AuBaS$_{6}$ [P$\bar{1}$, #2]
functional: r2SCAN+rVV10
average QTAIM charge of Ba: 1.50 e
average QTAIM charge of Au: 0.34 e
average QTAIM charge of S: -0.31 e

Sr2Cu2GaAlO7 [Ima2]
functional: r2SCAN shifted to the HSE06 gap
refractive index at 589 nm for light polarized along a: 1.86
index of refraction for b-polarized light (589 nm): 2.23
refractive index at 589 nm for light polarized along c: 2.22